Relaxed structures from a DFT study of Sc on Si's site at the C core of the basal 90° Shockley partial in SiC (P63mc)

They can include metastable forms and reference structures, such as a clean host or a free molecule. Learned potentials proposed many of the starting structures, and made any amorphous part.

The defect in the dipole's cell (C448ScSi447, net moment 1 μB), relaxed in r2SCAN:
896
Lattice="19.5527 -20.1928 -1.5565 17.7566 20.1928 1.5522 0 0 12.3107" pbc="T T T"
C 8.897 -5.512 -0.065
C 17.577 -17.966 -0.021
Si 19.37 -17.343 -0.019
C 19.455 -15.449 -0.018
Si 15.94 -14.796 -0.017
Si 21.245 -14.823 -0.02
C 15.971 -12.905 -0.016
C 21.285 -12.919 -0.018
Si 14.207 -12.276 -0.015
Si 19.514 -12.287 -0.017
Si 24.854 -12.304 -0.023
C 14.207 -10.403 -0.015
C 19.522 -10.394 -0.015
C 24.867 -10.393 -0.017
Si 12.432 -9.794 -0.016
Si 17.744 -9.765 -0.014
Si 23.085 -9.752 -0.015
Si 28.434 -9.757 -0.018
C 12.416 -7.92 -0.02
C 17.723 -7.873 -0.011
C 23.077 -7.842 -0.012
C 28.443 -7.828 -0.011
Si 8.888 -7.36 -0.037
Si 14.175 -7.285 -0.013
Si 19.492 -7.24 -0.011
Si 24.859 -7.195 -0.011
Si 30.235 -7.204 -0.02
C 14.135 -5.408 -0.009
C 19.439 -5.35 -0.008
C 24.83 -5.284 -0.005
C 30.26 -5.287 -0.024
Si 10.652 -4.894 -0.019
Si 5.408 -4.798 -0.02
Si 15.879 -4.749 -0.006
Si 21.203 -4.705 -0.01
Si 32.08 -4.689 -0.016
Si 26.619 -4.616 0.028
C 10.664 -3.062 -0.007
C 5.485 -2.881 -0.009
C 15.779 -2.858 0.001
C 21.088 -2.81 -0.012
C 32.161 -2.784 -0.022
Si 13.996 -2.256 0.004
Si 3.729 -2.248 -0.006
Si 19.269 -2.197 -0.005
Si 24.642 -2.115 0.01
Si 30.373 -2.107 -0.033
C 3.793 -0.416 0.011
C 13.788 -0.368 0.031
C 19.058 -0.312 -0.002
C 35.997 -0.305 -0.014
C 26.563 -2.682 0.089
Si 11.994 0.228 0.074
Sc 5.839 0.169 0.271
Si 27.168 0.538 0.368
Si 9.419 0.194 1.213
C 8.119 -3.052 1.377
Si 25.078 0.536 1.402
C 8.96 2.08 1.423
C 20.23 -17.978 1.525
C 22.121 -15.464 1.521
C 16.806 -15.432 1.521
Si 18.585 -14.808 1.519
Si 23.918 -14.836 1.519
C 13.327 -12.883 1.524
C 18.624 -12.911 1.521
C 23.952 -12.927 1.521
Si 16.858 -12.282 1.522
Si 22.178 -12.29 1.521
C 11.551 -10.412 1.525
C 16.862 -10.398 1.524
C 22.191 -10.39 1.523
C 27.542 -10.404 1.521
Si 9.775 -9.811 1.523
Si 15.087 -9.778 1.525
Si 20.409 -9.76 1.525
Si 25.762 -9.75 1.522
C 9.768 -7.946 1.511
C 15.066 -7.895 1.525
C 20.392 -7.86 1.528
C 25.763 -7.828 1.527
Si 11.535 -7.332 1.525
Si 16.827 -7.257 1.528
Si 22.168 -7.224 1.527
Si 27.55 -7.185 1.532
C 11.518 -5.472 1.529
C 6.264 -5.45 1.514
C 16.776 -5.371 1.532
C 22.12 -5.329 1.53
C 27.557 -5.266 1.544
Si 8.049 -4.897 1.46
Si 13.25 -4.792 1.53
Si 18.53 -4.726 1.531
Si 23.893 -4.674 1.531
Si 29.384 -4.655 1.529
C 2.876 -2.886 1.545
C 13.179 -2.9 1.543
C 18.416 -2.832 1.534
C 23.776 -2.78 1.534
C 29.453 -2.758 1.529
Si 6.425 -2.421 1.538
Si 11.411 -2.322 1.529
Si 16.615 -2.217 1.542
Si 21.94 -2.174 1.532
Si 33.114 -2.173 1.522
C 21.693 -0.292 1.529
C 33.354 -0.281 1.495
Si 3.097 0.293 1.538
Si 19.895 0.329 1.54
Si 35.154 0.336 1.517
Si 29.923 0.395 1.52
C 3.359 2.19 1.532
C 19.726 2.221 1.542
C 24.91 2.387 1.55
Si 5.194 2.832 1.517
Si 10.752 2.754 1.52
Si 16.155 2.822 1.546
Si 21.469 2.866 1.539
Si 31.857 2.893 1.538
C 5.245 4.728 1.54
C 10.689 4.659 1.531
C 16.069 4.712 1.542
C 21.397 4.75 1.544
C 31.921 4.779 1.538
Si 7.061 5.319 1.504
Si 12.471 5.315 1.54
Si 17.839 5.355 1.542
Si 23.147 5.404 1.549
Si 28.426 5.457 1.545
C 7.08 7.239 1.526
C 12.445 7.227 1.54
C 17.799 7.251 1.541
C 23.119 7.283 1.545
C 28.427 7.322 1.54
Si 10.658 7.86 1.536
Si 16.014 7.87 1.541
Si 21.343 7.888 1.542
Si 26.652 7.914 1.546
C 10.66 9.777 1.54
C 16.007 9.764 1.541
C 21.33 9.766 1.54
C 26.645 9.776 1.537
Si 14.23 10.402 1.541
Si 19.559 10.397 1.541
Si 24.869 10.383 1.538
C 14.251 12.309 1.543
C 19.574 12.288 1.541
C 24.868 12.251 1.534
Si 16.04 12.929 1.543
Si 21.35 12.902 1.539
C 16.094 14.823 1.544
C 21.39 14.787 1.539
Si 17.89 15.448 1.543
C 18 17.345 1.547
Si 16.251 17.994 1.545
Si 27.66 -2.092 1.604
C 11.163 -0.43 1.601
C 1.299 -0.319 1.561
C 16.394 -0.331 1.56
Si 14.574 0.284 1.586
C 14.384 2.177 1.552
C 30.082 2.288 1.554
Si 26.662 2.992 1.599
C 26.665 4.847 1.571
C 28.153 -0.239 1.734
C 6.954 -0.643 2.061
C 8.36 -0.586 2.596
Si 8.868 -2.41 2.935
Si 8.888 -7.348 3.048
C 8.89 -5.488 3.028
Si 24.683 -2.118 3.042
C 24.41 -0.236 2.999
C 30.815 -0.249 3.011
Si 22.554 0.361 3.048
Si 32.558 0.361 3.047
Si 7.95 2.723 2.977
C 7.958 4.644 3.026
C 17.572 -17.963 3.058
Si 19.365 -17.338 3.06
C 19.451 -15.446 3.06
Si 15.949 -14.782 3.061
Si 21.241 -14.821 3.058
C 15.978 -12.897 3.062
C 21.282 -12.918 3.059
Si 14.21 -12.278 3.065
Si 19.511 -12.287 3.061
Si 24.855 -12.305 3.055
C 14.209 -10.406 3.065
C 19.521 -10.394 3.063
C 24.869 -10.393 3.061
Si 12.435 -9.798 3.063
Si 17.743 -9.767 3.064
Si 23.085 -9.753 3.062
Si 28.434 -9.757 3.062
C 12.422 -7.93 3.06
C 17.722 -7.874 3.067
C 23.077 -7.842 3.065
C 28.443 -7.828 3.071
Si 14.177 -7.287 3.063
Si 19.491 -7.241 3.067
Si 24.86 -7.197 3.066
Si 30.235 -7.204 3.073
C 14.138 -5.409 3.066
C 19.437 -5.351 3.07
C 24.832 -5.287 3.067
C 30.262 -5.288 3.081
Si 10.637 -4.852 3.055
Si 5.415 -4.826 3.068
Si 15.879 -4.748 3.071
Si 21.201 -4.707 3.069
Si 32.087 -4.696 3.07
Si 26.622 -4.619 3.073
C 10.615 -2.964 3.068
C 5.508 -2.938 3.08
C 15.776 -2.854 3.079
C 21.082 -2.815 3.07
C 32.179 -2.802 3.074
C 26.571 -2.686 3.076
Si 3.789 -2.25 3.065
Si 13.988 -2.25 3.089
Si 19.266 -2.198 3.074
Si 30.41 -2.111 3.066
C 13.703 -0.368 3.144
C 3.999 -0.349 3.072
C 19.048 -0.315 3.073
C 35.984 -0.302 3.074
Si 0.481 0.324 3.092
Si 17.25 0.311 3.087
C 6.075 2.148 3.058
C 11.664 2.117 3.091
C 17.072 2.204 3.083
C 22.354 2.247 3.08
C 32.708 2.255 3.071
C 27.525 2.378 3.145
Si 2.491 2.83 3.077
Si 13.456 2.782 3.092
Si 18.826 2.844 3.078
Si 24.071 2.93 3.099
Si 34.484 2.871 3.069
Si 29.276 2.999 3.089
C 13.379 4.68 3.081
C 18.742 4.731 3.08
C 24.031 4.801 3.099
C 29.3 4.851 3.079
Si 9.762 5.282 3.064
Si 15.159 5.335 3.082
Si 20.501 5.374 3.081
Si 25.783 5.445 3.105
Si 31.07 5.435 3.077
C 9.76 7.211 3.073
C 15.123 7.239 3.081
C 20.464 7.263 3.081
C 25.77 7.311 3.089
Si 7.98 7.868 3.067
Si 13.335 7.861 3.08
Si 18.684 7.879 3.08
Si 23.995 7.903 3.084
Si 29.312 7.917 3.08
C 13.333 9.768 3.081
C 18.673 9.766 3.079
C 23.985 9.77 3.078
Si 11.554 10.422 3.079
Si 16.899 10.399 3.08
Si 22.213 10.391 3.078
C 11.569 12.345 3.082
C 16.919 12.296 3.081
C 22.22 12.272 3.077
Si 18.699 12.916 3.08
Si 23.993 12.868 3.071
Si 13.367 12.952 3.081
C 18.751 14.804 3.083
C 13.411 14.852 3.081
Si 20.534 15.422 3.085
Si 15.22 15.467 3.082
C 15.324 17.365 3.083
Si 18.899 17.977 3.093
Si 11.827 0.217 3.197
Si 5.784 0.279 3.219
Si 27.873 0.565 3.439
Si 8.381 0.22 4.364
C 8.071 -3.011 4.51
Si 29.966 0.541 4.468
C 8.804 2.086 4.515
C 20.229 -17.977 4.595
Si 22.036 -17.357 4.6
C 22.119 -15.462 4.594
C 16.803 -15.433 4.599
Si 18.583 -14.807 4.599
Si 23.919 -14.843 4.593
C 13.324 -12.89 4.604
C 18.623 -12.911 4.6
C 23.954 -12.932 4.593
Si 16.857 -12.281 4.602
Si 22.178 -12.292 4.597
C 11.552 -10.413 4.602
C 16.861 -10.397 4.604
C 22.192 -10.391 4.601
C 27.54 -10.406 4.597
Si 9.776 -9.812 4.599
Si 15.086 -9.776 4.603
Si 20.41 -9.759 4.602
Si 25.762 -9.749 4.6
C 9.77 -7.95 4.587
C 15.065 -7.892 4.604
C 20.394 -7.858 4.605
C 25.762 -7.826 4.605
Si 11.534 -7.331 4.593
Si 16.827 -7.257 4.606
Si 22.171 -7.221 4.605
Si 27.545 -7.176 4.61
C 6.263 -5.464 4.599
C 11.517 -5.468 4.59
C 16.775 -5.371 4.61
C 22.127 -5.323 4.607
C 27.534 -5.242 4.623
Si 8.028 -4.876 4.564
Si 13.257 -4.803 4.608
Si 18.529 -4.726 4.609
Si 23.904 -4.667 4.605
Si 29.338 -4.603 4.606
C 2.897 -2.863 4.611
C 13.196 -2.922 4.62
C 18.415 -2.833 4.613
C 23.81 -2.764 4.597
C 29.335 -2.63 4.601
Si 11.433 -2.373 4.64
Si 6.389 -2.296 4.623
Si 16.616 -2.217 4.619
Si 21.951 -2.172 4.602
Si 33.123 -2.174 4.604
C 1.363 -0.317 4.625
C 16.409 -0.331 4.625
C 21.694 -0.292 4.579
C 33.352 -0.282 4.603
Si 3.185 0.3 4.648
Si 14.601 0.286 4.644
Si 19.893 0.328 4.601
Si 35.148 0.338 4.612
Si 25.118 0.387 4.598
C 3.37 2.19 4.621
C 14.4 2.18 4.625
C 19.721 2.221 4.616
C 24.957 2.286 4.631
C 30.139 2.391 4.617
Si 10.691 2.689 4.606
Si 5.2 2.796 4.627
Si 16.164 2.825 4.622
Si 21.463 2.866 4.616
Si 31.89 2.937 4.612
C 10.658 4.622 4.611
C 5.256 4.696 4.611
C 16.074 4.714 4.619
C 21.394 4.751 4.619
C 26.663 4.834 4.647
C 31.94 4.809 4.614
Si 7.065 5.299 4.587
Si 12.455 5.297 4.617
Si 17.842 5.357 4.619
Si 23.141 5.417 4.625
Si 28.426 5.447 4.628
C 7.081 7.227 4.602
C 12.437 7.217 4.617
C 17.801 7.252 4.619
C 23.116 7.291 4.622
C 28.427 7.315 4.621
Si 10.654 7.857 4.613
Si 16.015 7.871 4.618
Si 21.34 7.89 4.62
Si 26.652 7.913 4.625
C 10.659 9.775 4.617
C 16.008 9.765 4.619
C 21.329 9.768 4.618
C 26.645 9.773 4.615
Si 14.231 10.405 4.618
Si 19.558 10.396 4.619
Si 24.87 10.383 4.616
C 14.251 12.312 4.62
C 19.573 12.286 4.619
C 24.87 12.255 4.611
Si 16.04 12.93 4.62
Si 21.349 12.895 4.618
C 16.094 14.824 4.621
C 21.394 14.777 4.619
Si 17.889 15.45 4.622
C 17.996 17.346 4.629
Si 16.246 17.995 4.626
Si 27.379 -2.063 4.671
C 6.618 -0.392 4.73
Si 26.668 2.973 4.673
C 11.037 -0.543 4.849
C 26.893 -0.232 4.796
C 9.509 -0.56 5.557
Si 8.986 -2.389 5.991
C 17.575 -17.964 6.131
Si 19.367 -17.339 6.135
C 19.453 -15.446 6.136
Si 15.939 -14.795 6.139
Si 21.242 -14.821 6.136
C 15.971 -12.905 6.14
C 21.283 -12.918 6.136
Si 14.207 -12.276 6.141
Si 19.513 -12.287 6.138
Si 24.853 -12.303 6.131
C 14.207 -10.403 6.141
C 19.522 -10.394 6.141
C 24.867 -10.392 6.137
Si 12.432 -9.794 6.141
Si 17.744 -9.765 6.142
Si 23.085 -9.752 6.14
Si 28.434 -9.758 6.137
C 12.416 -7.921 6.139
C 17.723 -7.872 6.144
C 23.077 -7.842 6.143
C 28.443 -7.829 6.144
Si 8.887 -7.358 6.122
Si 14.175 -7.285 6.145
Si 19.492 -7.24 6.144
Si 24.859 -7.195 6.144
Si 30.235 -7.204 6.135
C 8.896 -5.508 6.098
C 19.439 -5.35 6.147
C 24.83 -5.283 6.15
C 30.259 -5.287 6.131
Si 10.651 -4.893 6.142
Si 5.411 -4.813 6.136
Si 21.203 -4.705 6.145
Si 32.079 -4.689 6.139
C 5.494 -2.926 6.138
C 21.088 -2.81 6.143
C 32.158 -2.784 6.133
Si 19.269 -2.197 6.15
Si 30.371 -2.107 6.122
C 24.233 -0.26 6.102
C 36.007 -0.304 6.138
C 30.635 -0.216 6.074
Si 22.49 0.351 6.128
Si 32.487 0.372 6.118
C 11.694 2.12 6.147
C 32.695 2.257 6.149
Si 7.955 2.731 6.1
Si 34.478 2.869 6.15
C 7.96 4.651 6.126
Si 9.761 5.286 6.146
Si 7.979 7.867 6.145
C 14.136 -5.408 6.15
Si 15.88 -4.749 6.151
Si 26.619 -4.616 6.184
C 10.663 -3.062 6.156
C 15.781 -2.858 6.159
C 26.563 -2.682 6.244
Si 13.999 -2.255 6.165
Si 3.792 -2.236 6.159
Si 24.642 -2.115 6.165
C 13.793 -0.367 6.188
C 4.055 -0.343 6.211
C 19.058 -0.312 6.153
Si 12.002 0.228 6.237
Si 0.497 0.323 6.153
Si 17.244 0.311 6.167
C 6.099 2.15 6.181
C 17.07 2.204 6.163
C 22.346 2.247 6.151
C 27.514 2.354 6.224
Si 13.469 2.795 6.156
Si 18.826 2.841 6.159
Si 24.065 2.934 6.153
Si 29.267 2.947 6.172
C 13.385 4.689 6.156
C 18.742 4.729 6.158
C 24.028 4.803 6.157
C 29.293 4.82 6.165
Si 15.162 5.339 6.156
Si 20.502 5.373 6.159
Si 25.783 5.442 6.179
Si 31.064 5.424 6.155
C 9.761 7.213 6.151
C 15.125 7.24 6.157
C 20.464 7.262 6.159
C 25.77 7.309 6.165
Si 13.336 7.861 6.155
Si 18.684 7.878 6.158
Si 23.995 7.902 6.161
Si 29.312 7.918 6.157
C 13.335 9.766 6.156
C 18.673 9.765 6.157
C 23.985 9.769 6.156
Si 11.556 10.416 6.156
Si 16.899 10.399 6.158
Si 22.213 10.389 6.157
C 11.575 12.333 6.16
C 16.92 12.298 6.158
C 22.22 12.268 6.156
Si 13.369 12.949 6.161
Si 18.701 12.918 6.158
Si 23.994 12.862 6.153
C 13.416 14.848 6.163
C 18.755 14.809 6.158
Si 20.542 15.43 6.159
Si 15.223 15.466 6.161
C 15.329 17.363 6.164
Si 18.913 17.979 6.164
Si 5.934 0.254 6.302
Si 27.168 0.538 6.523
Si 9.424 0.207 7.371
C 8.074 -3.032 7.525
Si 8.032 -4.88 7.617
C 33.35 -0.281 7.645
Si 25.078 0.536 7.557
C 8.974 2.099 7.572
C 20.225 -17.977 7.673
Si 22.038 -17.36 7.681
C 22.118 -15.461 7.674
C 16.806 -15.432 7.676
Si 18.585 -14.808 7.675
Si 23.917 -14.836 7.668
C 13.327 -12.883 7.68
C 18.624 -12.912 7.677
C 23.952 -12.926 7.669
Si 16.858 -12.282 7.678
Si 22.178 -12.29 7.675
C 11.551 -10.413 7.681
C 16.862 -10.398 7.679
C 22.191 -10.389 7.678
C 27.541 -10.404 7.675
Si 9.775 -9.81 7.679
Si 15.087 -9.778 7.681
Si 20.409 -9.76 7.68
Si 25.761 -9.75 7.677
C 9.768 -7.946 7.668
C 15.067 -7.895 7.681
C 20.392 -7.86 7.683
C 25.763 -7.828 7.682
Si 11.534 -7.329 7.683
Si 16.827 -7.257 7.684
Si 22.168 -7.223 7.683
Si 27.549 -7.185 7.687
C 6.259 -5.459 7.671
C 11.515 -5.468 7.689
C 16.777 -5.372 7.688
C 22.12 -5.329 7.685
C 27.557 -5.266 7.699
Si 13.247 -4.789 7.688
Si 18.53 -4.725 7.687
Si 23.893 -4.674 7.687
Si 29.384 -4.655 7.684
C 2.885 -2.873 7.685
C 13.175 -2.898 7.702
C 18.417 -2.832 7.69
C 23.776 -2.78 7.689
C 29.452 -2.758 7.685
Si 6.375 -2.353 7.683
Si 11.406 -2.312 7.691
Si 16.616 -2.216 7.699
Si 21.94 -2.174 7.687
Si 33.112 -2.173 7.675
C 1.334 -0.317 7.69
C 16.396 -0.331 7.716
C 21.693 -0.292 7.685
Si 3.143 0.303 7.707
Si 14.576 0.285 7.743
Si 19.895 0.329 7.696
Si 35.149 0.337 7.665
Si 29.922 0.395 7.675
C 3.351 2.197 7.694
C 14.385 2.178 7.708
C 19.726 2.221 7.697
C 30.081 2.288 7.71
C 24.91 2.387 7.705
Si 5.18 2.806 7.698
Si 10.756 2.761 7.675
Si 16.156 2.822 7.702
Si 21.469 2.866 7.694
Si 31.856 2.894 7.694
C 5.247 4.706 7.685
C 10.691 4.663 7.687
C 16.07 4.713 7.697
C 21.397 4.75 7.699
C 26.665 4.847 7.726
C 31.921 4.78 7.694
Si 7.056 5.313 7.664
Si 12.472 5.318 7.695
Si 17.84 5.356 7.697
Si 23.147 5.404 7.705
Si 28.426 5.457 7.7
C 7.078 7.235 7.68
C 12.446 7.228 7.695
C 17.8 7.251 7.696
C 23.12 7.283 7.701
C 28.427 7.321 7.696
Si 10.656 7.857 7.692
Si 16.014 7.87 7.696
Si 21.343 7.887 7.698
Si 26.652 7.914 7.702
C 10.659 9.775 7.695
C 16.008 9.765 7.696
C 21.33 9.764 7.695
C 26.645 9.775 7.693
Si 14.23 10.403 7.696
Si 19.559 10.396 7.696
Si 24.869 10.381 7.694
C 24.869 12.249 7.69
C 14.252 12.309 7.698
C 19.574 12.286 7.696
Si 16.041 12.929 7.698
Si 21.349 12.898 7.694
C 16.096 14.823 7.699
C 21.392 14.78 7.694
Si 17.891 15.449 7.698
C 18.003 17.346 7.7
Si 16.253 17.994 7.698
Si 27.66 -2.092 7.76
C 11.172 -0.421 7.761
Si 26.662 2.991 7.755
C 6.754 -0.517 7.902
C 28.153 -0.239 7.89
C 8.286 -0.525 8.615
Si 8.811 -2.354 9.065
Si 7.941 2.721 9.13
C 17.572 -17.965 9.213
Si 19.365 -17.342 9.214
C 19.452 -15.448 9.215
Si 15.95 -14.783 9.217
Si 21.242 -14.821 9.213
C 15.978 -12.898 9.218
C 21.283 -12.917 9.214
Si 14.21 -12.279 9.22
Si 19.512 -12.287 9.217
Si 24.855 -12.305 9.208
C 14.209 -10.406 9.22
C 19.521 -10.394 9.219
C 24.868 -10.393 9.216
Si 12.435 -9.798 9.219
Si 17.744 -9.767 9.22
Si 23.085 -9.753 9.218
Si 28.434 -9.756 9.217
C 12.422 -7.93 9.215
C 17.722 -7.874 9.222
C 23.077 -7.842 9.221
C 28.443 -7.827 9.226
Si 8.885 -7.343 9.202
Si 14.177 -7.286 9.219
Si 19.491 -7.241 9.222
Si 24.86 -7.197 9.221
Si 30.235 -7.204 9.228
C 8.882 -5.483 9.178
C 14.138 -5.408 9.221
C 19.437 -5.351 9.225
C 24.832 -5.287 9.222
C 30.262 -5.288 9.236
Si 5.407 -4.817 9.218
Si 10.622 -4.833 9.207
Si 15.879 -4.747 9.227
Si 21.201 -4.707 9.224
Si 32.087 -4.696 9.225
Si 26.622 -4.619 9.228
C 5.49 -2.944 9.224
C 10.579 -2.938 9.216
C 15.776 -2.853 9.235
C 21.082 -2.814 9.225
C 32.18 -2.802 9.228
C 26.571 -2.687 9.231
Si 3.778 -2.249 9.226
Si 13.987 -2.248 9.244
Si 19.267 -2.198 9.23
Si 24.683 -2.118 9.198
Si 30.41 -2.111 9.221
C 3.956 -0.353 9.244
C 19.048 -0.314 9.228
C 35.977 -0.302 9.211
C 24.41 -0.236 9.154
C 30.816 -0.249 9.165
Si 0.472 0.323 9.222
Si 17.25 0.312 9.243
Si 22.554 0.361 9.203
Si 32.559 0.36 9.2
C 6.068 2.138 9.214
C 11.666 2.122 9.247
C 17.072 2.205 9.239
C 22.354 2.247 9.235
C 32.709 2.255 9.226
Si 13.456 2.784 9.248
Si 18.826 2.844 9.234
Si 34.484 2.87 9.224
Si 29.276 2.999 9.245
C 7.956 4.647 9.181
C 13.38 4.682 9.236
C 18.742 4.731 9.235
C 29.3 4.851 9.235
Si 9.76 5.282 9.221
Si 15.159 5.336 9.237
Si 20.501 5.374 9.236
Si 31.071 5.435 9.233
C 9.76 7.212 9.229
C 15.124 7.239 9.235
C 20.464 7.263 9.236
C 25.77 7.311 9.244
Si 7.979 7.869 9.223
Si 13.335 7.862 9.235
Si 18.684 7.878 9.235
Si 23.995 7.903 9.24
Si 29.312 7.917 9.235
C 13.333 9.768 9.236
C 18.673 9.765 9.235
C 23.985 9.77 9.234
Si 11.554 10.422 9.234
Si 16.899 10.399 9.235
Si 22.212 10.389 9.234
C 11.569 12.345 9.237
C 16.919 12.297 9.236
C 22.219 12.268 9.232
Si 18.7 12.917 9.235
Si 23.992 12.867 9.228
Si 13.367 12.952 9.236
C 18.753 14.806 9.236
C 13.41 14.851 9.236
Si 20.538 15.426 9.234
Si 15.22 15.467 9.236
C 15.323 17.364 9.234
Si 18.907 17.979 9.239
C 13.707 -0.366 9.302
Si 5.757 0.241 9.297
C 27.526 2.378 9.301
Si 24.071 2.93 9.255
C 24.031 4.801 9.254
Si 25.783 5.444 9.26
Si 11.829 0.223 9.352
Si 27.873 0.565 9.596
Si 8.324 0.215 10.449
Si 29.967 0.54 10.624
Si 23.92 -14.839 10.742
C 23.954 -12.928 10.748
C 9.77 -7.949 10.738
Si 11.533 -7.327 10.744
C 11.513 -5.462 10.738
Si 8.023 -4.869 10.713
C 8.059 -3.011 10.657
Si 6.379 -2.279 10.745
C 21.694 -0.292 10.734
C 8.798 2.087 10.661
Si 7.064 5.304 10.742
C 20.228 -17.981 10.752
C 22.12 -15.462 10.75
C 16.805 -15.435 10.755
Si 18.585 -14.81 10.755
C 13.324 -12.89 10.759
C 18.624 -12.913 10.756
Si 16.858 -12.282 10.758
Si 22.179 -12.291 10.753
C 11.552 -10.413 10.757
C 16.862 -10.398 10.759
C 22.191 -10.39 10.756
C 27.541 -10.404 10.753
Si 9.776 -9.812 10.752
Si 15.087 -9.776 10.758
Si 20.41 -9.759 10.758
Si 25.762 -9.75 10.755
C 15.066 -7.892 10.759
C 20.394 -7.858 10.76
C 25.762 -7.826 10.761
Si 16.827 -7.257 10.761
Si 22.171 -7.221 10.76
Si 27.545 -7.176 10.766
C 6.256 -5.454 10.756
C 16.775 -5.371 10.765
C 22.127 -5.323 10.762
C 27.534 -5.242 10.778
Si 13.253 -4.8 10.76
Si 18.529 -4.726 10.765
Si 23.904 -4.667 10.76
Si 29.338 -4.603 10.761
C 2.874 -2.888 10.754
C 13.188 -2.919 10.771
C 18.415 -2.833 10.768
C 23.81 -2.764 10.752
C 29.336 -2.63 10.757
Si 11.422 -2.366 10.784
Si 16.617 -2.217 10.773
Si 21.951 -2.172 10.757
Si 33.124 -2.174 10.758
Si 27.379 -2.063 10.826
C 6.608 -0.434 10.76
C 1.301 -0.317 10.752
C 16.409 -0.331 10.782
C 33.353 -0.283 10.756
Si 3.115 0.289 10.784
Si 14.601 0.288 10.8
Si 19.894 0.329 10.757
Si 35.151 0.336 10.762
Si 25.118 0.388 10.753
C 3.364 2.187 10.774
C 14.4 2.18 10.782
C 19.721 2.221 10.772
C 24.957 2.286 10.786
C 30.14 2.39 10.773
Si 10.68 2.687 10.756
Si 5.212 2.802 10.781
Si 16.163 2.825 10.777
Si 21.463 2.866 10.772
Si 31.891 2.936 10.768
Si 26.668 2.973 10.828
C 10.659 4.624 10.766
C 5.249 4.714 10.752
C 16.074 4.714 10.775
C 21.394 4.751 10.775
C 26.663 4.833 10.802
C 31.941 4.808 10.769
Si 12.454 5.297 10.77
Si 17.842 5.357 10.774
Si 23.141 5.417 10.781
Si 28.426 5.447 10.784
C 7.082 7.232 10.757
C 12.438 7.218 10.771
C 17.801 7.252 10.774
C 23.115 7.291 10.778
C 28.426 7.315 10.776
Si 10.656 7.86 10.768
Si 16.015 7.87 10.774
Si 21.34 7.89 10.775
Si 26.652 7.913 10.78
C 10.66 9.777 10.771
C 16.008 9.765 10.774
C 21.328 9.767 10.773
C 26.644 9.773 10.77
Si 14.23 10.405 10.774
Si 19.557 10.396 10.774
Si 24.87 10.385 10.772
C 14.251 12.311 10.775
C 19.571 12.285 10.774
C 24.868 12.257 10.768
Si 16.04 12.93 10.775
Si 21.347 12.895 10.771
C 16.093 14.823 10.775
C 21.389 14.772 10.77
Si 17.888 15.449 10.774
C 17.993 17.345 10.773
Si 16.244 17.995 10.773
C 11.026 -0.537 11
C 26.893 -0.232 10.952
C 9.476 -0.559 11.674
Si 8.986 -2.395 12.123
C 30.638 -0.216 12.23
Si 7.942 2.753 12.24
C 24.233 -0.26 12.257
Si 0.484 0.317 12.306
Si 17.244 0.311 12.323
Si 22.49 0.351 12.284
Si 32.492 0.371 12.274
C 11.688 2.119 12.302
C 17.069 2.204 12.319
C 22.346 2.247 12.306
C 6.126 2.295 12.318
C 32.697 2.256 12.305
Si 2.486 2.831 12.304
Si 13.466 2.795 12.311
Si 18.826 2.841 12.314
Si 24.065 2.934 12.308
Si 29.268 2.947 12.327
Si 34.48 2.867 12.306
C 7.981 4.674 12.28
C 13.383 4.688 12.311
C 18.742 4.729 12.314
C 24.028 4.803 12.312
C 29.293 4.819 12.32
Si 9.767 5.298 12.298
Si 15.161 5.338 12.312
Si 20.502 5.373 12.315
Si 25.783 5.442 12.334
Si 31.064 5.424 12.311
C 9.767 7.223 12.306
C 15.125 7.24 12.312
C 20.464 7.262 12.314
C 25.77 7.31 12.321
Si 7.981 7.869 12.3
Si 13.336 7.86 12.31
Si 18.684 7.878 12.314
Si 23.994 7.903 12.317
Si 29.312 7.918 12.312
C 13.335 9.766 12.311
C 18.673 9.765 12.313
C 23.985 9.77 12.311
Si 11.556 10.417 12.312
Si 16.898 10.398 12.313
Si 22.212 10.39 12.312
C 11.575 12.334 12.315
C 16.917 12.296 12.314
C 22.218 12.271 12.311
Si 13.369 12.949 12.316
Si 18.698 12.916 12.312
Si 23.991 12.869 12.309
C 13.416 14.848 12.318
C 18.748 14.803 12.313
Si 20.532 15.422 12.306
Si 15.223 15.466 12.316
C 15.33 17.363 12.317
Si 18.899 17.98 12.312
C 27.514 2.354 12.38
